Simulation summary

Q: What does DFT-r2SCAN give for Cu2ZnSnSe2Te2 (C2) (+2.25% uniaxial strain along [001])?
A: The atomic volume is 25.9 Å^3/atom.

Q: What does DFT-PBEsol give for Fe7Ni (I4/mmm) (remark: without LO-TO splitting)?
A: The highest Γ-point phonon frequency is 303 cm-1.